| Formula | System | Functional | Remark | ⁷¹Ga C_Q [MHz] | ηQ |
|---|---|---|---|---|---|
| amorphous InGaZnO4 | Ga atom (bonded to 4 O; to 5 O without the defect; 2.48 Å from the defect) at an O vacancy (charge 0; the missing O was bonded to 2 Ga and 1 Zn; nearest metals Ga at 1.3 Å, Zn at 1.9 Å, Ga at 2.5 Å, Ga at 3.1 Å and Zn at 3.4 Å) | DFT-r2SCAN | such values missed their lab check; a learned potential made the glass | 11.1 | 0.81 |